DFT results

bismuth oxysulphide (Bi₂O₂S) (space group Pnnm, No. 58) by HSE06 → calculated band gap 1.6 eV
manganese platinum oxide Mn₃Pt₃₄O₄₀ (space group I4/mmm, No. 139) by r2SCAN+U → calculated band gap 0.0 eV
Fe₅O₁₆P₄ (space group P-1, No. 2) by HSE06 → calculated band gap 0.9 eV
bismuth triselenide (Bi₂Se₃) (space group C2/m, No. 12) by HSE06 → calculated band gap 0.8 eV; vs experiment: Bi2Se3 (tetradymite, R-3m): band gap 0.27 eV (298 K)
silver cadmium tin telluride Ag₂CdSnTe₄ (space group I-42m, No. 121) by HSEsol → calculated band gap 0.6 eV
arsenopyrite-type AsRuS by TASK → calculated band gap 1.1 eV; vs experiment: optical gap 1.2 eV (arsenopyrite type, 298 K, approximate, diffuse reflectance)
gadolinium iridium silicide GdIrSi₃ (space group I4mm, No. 107) by r²SCAN → calculated band gap 0.0 eV
calcium bismuth selenide Ca₂Bi₂Se₅ (space group P-3m1, No. 164) by HSE06 → calculated band gap 1.3 eV